With PBEsol, we obtain for the (100) surface of BaMg2Ga6 (Immm) (6.5 Å film) a work function of 3.8 eV.

Calculations on a (11-20) slab of Co5Ir2 (R-3m, rhombohedral) (film thickness 6.5 Å) with PBEsol yield a work function of 4.7 eV.

Calculations on a (110) slab of Mo4W5Ta (P4/mmm, tetragonal) (film thickness 8.9 Å) with rev-vdW-DF2 yield a work function of 4.9 eV.

Calculations on a (010) slab of KRbN4 (C2/m, monoclinic) (film thickness 8.9 Å) with LDA yield a work function of 1.7 eV.

Calculations on a (100) slab of RuMg3 (I4/mmm, tetragonal) (film thickness 4.1 Å) with PBEsol yield a work function of 3.3 eV.

Calculations on a (100) slab of RhNbBaAs2 (I-4m2, tetragonal) (film thickness 12.2 Å) with MS1 yield a work function of 3.8 eV.

Calculations on a (010) slab of Mo2W3V3 (Immm, orthorhombic) (film thickness 8.7 Å) with PBEsol yield a work function of 4.8 eV.

With MVS, we obtain for a (001) slab of Au3Y (Pmmn, orthorhombic) (film thickness 10.2 Å) a work function of 3.8 eV.

With PBEsol, we obtain for a thin film exposing the (010) face of Ag6Au2Sb (thickness ≈ 13 Å, indices referred to the ordered cell, Mg substituted for the outermost Ag) a work function of 3.4 eV.

With LDA, we obtain for a (100) slab of FeHf4 (I4/m, tetragonal) (film thickness 7.7 Å) a work function of 3.2 eV.

Calculations on a (001) slab of Mo2W3Ge2Si8 (C2/m, monoclinic) (film thickness 11.4 Å) with PBEsol yield a work function of 4.3 eV.

Calculations on a (110) slab of Sn4Au (I41/a, tetragonal) (film thickness 6.6 Å) with r2SCAN yield a work function of 4.3 eV.

Calculations on the (110) surface of Y5RuCu4 (P4/mmm) (9.6 Å film) with r2SCAN+SOC yield a work function of 3.4 eV.

Calculations on a sheet of TaTe2 (R3m) (3 layers) with r2SCAN+D3(BJ) yield a work function of 5.1 eV.

Calculations on the (100) surface of PuAl4 (Imma) (6.6 Å film) with PBEsol (remark: not the ground state) yield a work function of 3.7 eV.

Calculations on a vanadium substitutional on W in a sheet of WAg2Se4 (substituted fraction x = 1/4) with N12-SX yield a work function of 5.4 eV.

With LDA, we obtain for a (100) slab of Zn2AgPt2 (P4/mbm, tetragonal) (film thickness 11.0 Å) (remark: doubtful: the k-mesh, or the interpolation on it, may be too coarse) a work function of 5.0 eV.

Calculations on a (110) slab of MnP-type tungsten phosphide (Pnma, orthorhombic) (film thickness 8.4 Å) with r2SCAN yield a work function of 4.7 eV.

With PBEsol, we obtain for a (110) slab of IrMnCrSi (F-43m, cubic) (film thickness 8.2 Å) (remark: doubtful) a work function of 4.8 eV.

With HSE06, we obtain for a (100) slab of PdMnP (P4/nmm, tetragonal) (film thickness 5.4 Å) a work function of 4.4 eV.

With PBEsol, we obtain for a (110) slab of AlFeMnTi (F-43m, cubic) (film thickness 4.1 Å) (remark: doubtful) a work function of 4.4 eV.

With HSE06, we obtain for a (111) slab of SnRh3 (Pm-3m, cubic) (film thickness 11.3 Å) a work function of 4.7 eV.

Calculations on a (001) slab of WSc (P4/nmm, tetragonal) (film thickness 22.5 Å) with HSE06 yield a work function of 2.9 eV.

Calculations on a (010) slab of MgBa3Ge2 (Ibam, orthorhombic) (film thickness 7.7 Å) with BEEF-vdW yield a work function of 2.3 eV.

Calculations on a (101) slab of WSi (P4/nmm, tetragonal) (film thickness 11.0 Å) with LDA yield a work function of 5.0 eV.

Calculations on a (11-20) slab of VMgN2 (R-3m, rhombohedral) (film thickness 7.2 Å) with HSE06 yield a work function of 3.6 eV.

With r2SCAN, we obtain for the (110) surface of Mg3ZrAu2 (Pmc21) (12.1 Å film) a work function of 4.0 eV.

Calculations on a (001) slab of Al2Pd5 (C2/c, monoclinic) (film thickness 10.7 Å) with BEEF-vdW yield a work function of 4.8 eV.

Calculations on a thin film exposing the (100) face of Pd2V (approximately 12 Å thick, with Pt on the outermost Pd sites) with PBEsol yield a work function of 4.9 eV.

Calculations on a (10-11) slab of Ga6Cu8Ni (R-3, rhombohedral) (film thickness 11.0 Å) with r2SCAN yield a work function of 4.6 eV.

Calculations on a (10-10) slab of RuTa2N3 (P-62m, hexagonal) (film thickness 8.9 Å) with r2SCAN yield a work function of 4.7 eV.

Calculations on a (0001) slab of Ni3Sn-type AlLa3 (P63/mmc, hexagonal) (film thickness 13.4 Å) with PBEsol yield a work function of 3.2 eV.